At the r2SCAN with HSE06 band edges level, N vacancy in MgZrN2 (R-3m) (remark: further charges may be stable) shows a number of unpaired electrons in the +3 charge state of 0.00, a number of unpaired electrons in the +2 charge state of 1 and a number of unpaired electrons in the +1 charge state of 0.00.